formula  space group  method  remark  energy of formation [eV/atom]
Cs3K2AuAs2 (cesium potassium gold arsenide)  R-3m, #166  HSE  doubtful: it includes the strain energy of another functional's geometry  -0.45
Mg3BeGe4P8  C2  MACE-MPA-0 (machine-learned potential)  -  -0.27
Mg2In5Bi intermetallic  Pbam, #55  r²SCAN  -  -0.03
Hf2ZrC3 (hafnium zirconium carbide)  I4/mmm, #139  r²SCAN  -  -1.11